First-principles data

compound & symmetry & case & theory & remark & result \\
\hline
C$_2$H$_5$ on Ru(0001) with 2.0 preadsorbed CH$_2$CHCHCH$_2$ per nm² & - & cell cross-section 1.02 nm^2 & r2SCAN+rVV10//rev-vdW-DF2 & the same calculation in rev-vdW-DF2 missed its lab check on clean surfaces & ΔE$_f$ [CH$_4$(g)/H$_2$(g) reference] 0.91 eV; E$_{ads}$ − E$_{ads}$(clean surface), positive if weaker 0.19 eV \\
Si$_{0.5}$Ge$_{0.5}$(100) with OH on each dimer's Si and H on its Ge, alternating sides along the row & - & recoil ejection of Si(OH) from the surface, kick along the outward normal to the group Si(OH) as a whole, which has 2 Si-Ge and 1 Si-Si bonds to the surface and whose Si lies 2.13 Å below the highest atom, 1.22 nm² cell at 0 K & r2SCAN molecular dynamics & not checked against measurements; a weaker kick sends it skimming sideways, and might free it in the end; the threshold for a recoil of one of its atoms alone could be quite different & minimum recoil energy for ejection 7.89 eV; threshold recoil energy / frozen-atom removal energy 1.33 \\
α-Al2O3 & R-3c & N on O's site next to Si on Al's site, in its lowest form at each charge & DD-r2SCAN & the supercell may bias an open shell's anisotropy; not checked against measurements & biaxial strain coefficient of the formation energy ((001) plane, tensile strain positive) in charge state +1, Fermi energy at the valence-band maximum 90 meV/%; minimum ∂E$_{form}$/∂ε over orientations, uniaxial tension along [100] with lateral relaxation, charge state +1, Fermi level at E$_v$ 13 meV/%; maximum strain derivative of the defect formation energy over orientations, uniaxial tension along [100], charge state +1, Fermi level at the VBM 48 meV/% \\
N on O's site near the interface of Al2O3 on GaN(0001) & - & 1.1 Å into the amorphous Al2O3 from interface 1, the Ga face, (0001), of GaN against Al2O3, at a site bonded to 2 Al + 1 Ga & TASK & one site in one model; one charge is only metastable; includes a wider rearrangement of the stack; its depth differs with its charge; the same calculation in HSE06 missed its lab check & (+1/0) charge transition level above the VBM of GaN -1.77 eV \\